Simulation summary

crystal  system  method  remark  result
wurtzite AlN alloyed with Ca and Ti at 8.33% and 8.33% of the cation sites, respectively  (0001) layer biaxially strained by +2%, one Al₄₀Ca₄Ti₄N₄₈ quasirandom cell, no configurational averaging  r2SCAN+rVV10  not checked against measurements  static relative permittivity ε_r normal to c at constant strain 9.39; static dielectric constant along c at fixed strain 11.89
Si0.5Ge0.5(100)-(2×1), with one H on each dimer atom, then modified (H replaced by F: 3.3 per nm²)  recoil ejection of SiF from the surface, kick along the outward normal to the group SiF as a whole, which has 3 Si-Ge bonds to the surface and whose Si lies 1.52 Å below the highest atom, 1.22 nm² cell at 0 K  DFT (r2SCAN)  Bader's method divides the host's own bonds unreliably  initial Bader charge of the Si recoil atom 1.11 e; mean Bader charge on the bonded Ge neighbors before the kick -0.13 e